Simulation summary

Q: What does TM give for a sheet of Sb2STe2 in R-3m (2 layers)?
A: The directionally averaged hole effective mass (harmonic mean) is 0.374 m₀.

Task: estimate the r²SCAN result for Ni2CuAl in I4/mmm.
Answer: length of lattice vector a 3.743 Å and length of lattice vector c 6.425 Å

Task: estimate the r²SCAN+D3(BJ) result for the point defect Sb_Si in orthorhombic silicon disulfide in Ibam (1/12 substitution).
Answer: computed largest eigenvalue gap in the neighborhood of the Fermi level 1.860 eV and computed energy separation between the highest filled and lowest empty states 0.721 eV

Task: estimate the HSE06 result for a neutral Ba vacancy in Ba4Pd3 in I-43d (28-atom cell).
Answer: density of electronic states g(E) within roughly 0.4 eV on either side of the Fermi level 0.425 states/eV per atom